Computed values

H-terminated GaP(001)-(2×2), neutral Te atom on P's site, 1.18 nm² periodic cell with one H atom on every dimer by HSE06-D3(BJ)//r²SCAN+rVV10 (remark: r2SCAN+rVV10 missed its lab check; includes a rearrangement of the surface; its electronic state is in doubt) → segregation energy from the ninth atomic layer to the top atomic layer (a covered site) (negative if favourable) -0.78 eV